Calculated properties

formula; system; functional; remark; NQCC C_Q for ²H [MHz]; electric field gradient asymmetry parameter
amorphous InGaZnO4 (cooled at 270 K/ps); "H atom (neighbours Zn at 1.75 Å (which has 3 O), Zn at 1.78 Å (3 O), Ga at 2.05 Å (3 O); nearest O at 2.48 and 2.53 Å; H at 2.20 Å) at an O vacancy holding two H (charge 0; as two H on metals; the missing O was bonded to 1 In, 1 Ga and 2 Zn; nearest metals Ga at 1.8 Å, Zn at 2.0 Å, In at 2.2 Å, Zn at 2.3 Å and In at 3.6 Å)"; r2SCAN meta-GGA; "such values missed their lab check, which had only other elements; a learned potential made the glass"; -0.037; 0.24